Computed values

1. tetragonal La1 Ni3 Si1 [P4mm]: MACE-MPA-0 (machine-learned potential) elastic stiffness coefficient c44 30.13 GPa, Poisson's ratio (Hill) 0.370, polycrystalline longitudinal sound velocity 4.436 km/s, polycrystalline transverse sound velocity 2.016 km/s, elastic Debye temperature θD 268.5 K
2. B20 PtAl [P213], uniaxial strain ∥ [111]: +3.6%, transverse dimensions constant: MACE-MPA-0 (machine-learned potential) strain energy 14.07 meV atom⁻¹, applied uniaxial stress (σ > 0 for tension) 7.992 GPa
3. monoclinic Bi1 Na2 O4 Y1 [P2/m]: SevenNet-l3i5 (machine-learned potential) volume per atom 14.9 Å^3/atom
4. orthorhombic Al5 Nb1 Pt1 Ti1 [Pmm2]: mBEEF (remark: doubtful: it includes the strain energy of another functional's geometry) formation energy per atom -0.59 eV per atom
5. monoclinic Al1 Ga3 Se4 [C2]: DD-r2SCANH theoretical minimum direct band gap 2.018 eV
6. rhombohedral Al1 As1 P1 Tl1 [R3m]: r2SCAN meta-GGA effective mass of electrons 0.04 m0
7. tetragonal Co2 Ga1 Li1 S4 [I-42m]: HSE06 hybrid DFT (remark: without LO-TO splitting) highest phonon wavenumber at q = 0 (without LO–TO splitting) 386 cm^-1
8. H [I4/mmm], at 1 GPa: HSE06+D3 (remark: doubtful: two programs disagree under rVV10) unit-cell edge length a 2.941 angstrom, length of lattice vector c 3.908 angstrom, mean nearest-neighbour distance 0.743 angstrom, shortest H nearest-neighbour distance 0.743 angstrom, maximum distance from H to its first-shell neighbors 0.743 angstrom, relative change in volume ΔV/V0 -19.90 %
9. monoclinic Ba4 Cl1 F7 [Pm]: DFT (PBEsol) (remark: without LO-TO splitting) highest phonon wavenumber at q = 0 (without LO–TO splitting) 334 cm^-1
10. trigonal Ir1 K1 S2 [P-3m1]: mBEEF volume per atom 20.3 Å^3/atom
11. monoclinic zinc hexafluorotitanate [C2/m]: PET-MAD-S 1.6 (machine-learned potential) volume per atom 13.5 Å^3/atom
12. Ru3NbN4 [Pm-3m]: GAM density of states within about 0.2 eV of the Fermi energy 0.742 states/eV per atom, near-EF spin polarization -54.96 %